crystal	functional	valence offset (film less substrate) [eV]	conduction offset (film less substrate) [eV]
Si (110) with a CaGeN2 (110) overlayer, coincidence cell 2	r2SCAN+rVV10 with HSE06 band edges	-1.10	1.80
NaYS2 (0001) with a TeO2 (110) overlayer	r2SCAN+rVV10 with HSE06 band edges	-0.929	0.0153
Pm-3m CsPbCl3(100) on I-4 ZnGa2Se4(100)	r2SCAN+rVV10 with HSE06 band edges	1.92	1.04
Ca2Si (011) with a CaTiO3 (100) overlayer	r2SCAN+rVV10 with HSE06 band edges	-3.75	-0.501
ZnO (10-10) with a SrZn2P2 (10-11) overlayer	r2SCAN+rVV10 with HSE06 band edges	2.27	1.19
I4/mcm BaTe2(112) on P41212 SiO2(100)	r2SCAN+rVV10 with HSE06 band edges	3.98	-2.50
BiAlO3 (11-20) with a LiTaO3 (11-20) overlayer	r2SCAN+rVV10 with HSE06 band edges	-0.824	0.740
TiNb3O6 (11-20) with a LaNbO4 (110) overlayer, coincidence cell 2	r2SCAN+rVV10 with HSE06 band edges	-1.28	2.64